Computed values

r²SCAN ΔSCF on HSE06 geometries run on SiO2 on Si(110), Si atom (bonded to 2 O at 1.61 to 1.62 Å, 1 S at 2.11 Å and 1 Si at 2.33 Å; bonded to the added S; 1.3 Å into the amorphous SiO2 from the interface) at a Si dangling bond (backed by two O and one Si) with added SH (charge 0; 2.1 Å into the amorphous SiO2 from the interface) in a stack (remark: atoms' shifts narrowly missed their lab check; one small model of the interface; the frozen core made Si's shifts 12% too large in test molecules) finished: Si 2p CLS vs. the same atom with the defect absent = 0.32 eV
HSE06 ΔSCF run on 4H-SiC substrate with its polar faces covered by nitrided SiO2, Si atom (bonded to 4 C at 1.86 to 1.95 Å; 2.5 Å from the defect's centre; 0.7 Å into the 4H-SiC from the interface at the Si face (0001) of 4H-SiC) at interstitial H (charge 0; spin moment 1 μB; 1.1 Å into the amorphous SiO2 from the interface at the Si face (0001) of 4H-SiC) in a stack (remark: atoms' shifts narrowly missed their lab check; one small model of the interface; the mean of any spin-split line; the frozen core made Si's shifts 12% too large in test molecules) finished: Si 2p core-level shift (CLS) referenced to the average binding energy inside the 4H-SiC with the defect absent = -0.05 eV